compound, theory, remark, shortest distance to an O atom at the transition state of the lowest-barrier hop [angstrom], height above the topmost atom of the clean surface at the saddle point of the lowest-barrier hop [angstrom], Bader charge at the saddle point of the lowest-barrier hop [e], "abs(ms) of the adatom from Hirshfeld partitioning, saddle point of the lowest-barrier hop [Bohr magnetons]"
single Na atom adsorbed on TiN(111) with a complete O overlayer at the bulk-continuation N sites, r2SCAN+rVV10, an idealized termination, 2.26, 1.77, 0.93, 0.00